DFT results

Crystal	Space group	System	Method	Average outward relaxation of the first-neighbor shell around the defect [Å]	Maximum host-atom displacement Δr_max [Å]
GdAl3C3 (gadolinium aluminum carbide)	P6_3/mmc	neutral C-on-Al antisite (4-fold site), 42-atom cell	PBEsol	-0.349	0.394
Al3CuCoRhHf3	P-6	neutral Al-on-Hf antisite, 27-atom cell	r²SCAN	-0.055	0.193
SnZrGe2O7	C2	neutral Ge vacancy, 33-atom cell	HSE06	0.431	1.523
HfTi5In6	Immm	neutral In vacancy (next to 1 Hf, 4 In and 7 Ti), 36-atom cell	r²SCAN	-0.036	0.142